First-principles data

Task: estimate the TASK on r2SCAN geometries result for GaAs:Mn (F-43m, N_Mn = 6.9×10²⁰ cm⁻³, 3.12% of Ga sites) (periodic array of neutral dopants, at the undoped r2SCAN lattice, site symmetry -43m, no spin-orbit coupling) (remark: not checked against measurements).
Answer: percentage contribution of manganese to the conduction band minimum (CBM) 0.1 % and CBM spin splitting (minority − majority) 0.007 eV